Calculated properties

1. ReAgF6 [No. 148], neutral F monovacancy, 32-atom supercell, referenced to the pure elements: PBEsol defect formation enthalpy ΔH_f 4.25 eV
2. Ta3Si5C8 [Pm], neutral Ta vacancy (site 2 of 3), 32-atom cell, from the pure elements: HSE06 (remark: doubtful: it includes the strain energy of another functional's geometry) defect formation enthalpy ΔH_f 2.19 eV
3. AgAuS [No. 11], neutral S monovacancy, 36-atom supercell, referenced to the pure elements: rVV10 defect formation enthalpy ΔH_f 1.90 eV
4. In3Ga5P5As3 [No. 25], neutral As monovacancy (next to 2 Ga and 2 In), 32-atom supercell, referenced to the pure elements: r2SCAN defect formation enthalpy ΔH_f 2.54 eV